crystal; theory; remark; reaction energy at infinite separation of the adsorbed species [eV]
scission of surface-bound Mo(CO)₃ into surface-bound Mo(CO)₂ and CO on Mo(111); rev-vdW-DF2; this method puts whole depositions too far uphill; -0.11